Formula	Space group	System	Theory	Result	measured
lead sulfide (PbS)	P63/mmc	-	HSE12	computed widest gap near the Fermi level 0.491 eV; computed gap between filled and empty levels 0.491 eV	PbS (Fm-3m): band gap 0.4 eV (bulk)
dicobalt germanide (Co2Ge)	P4/nmm	neutral Co_Ge, 24-atom cell	r²SCAN	density of states within about 0.4 eV of the Fermi level 0.810 states/eV per atom; spin polarisation near the Fermi level -57.91 %; net spin moment of the cell 21.23 μB; largest spin moment on one atom 1.902 μB	-
Ba2Cl2NiO10Te4	P-1	neutral V_Te (3-fold site), 38-atom cell	N12	net spin moment of the cell 2 μB; largest spin moment on one atom 0.671 μB	-
AgBSe2	I-42d	(110) slab, 8.0 Å film	HSE	computed band gap 2.60 eV	-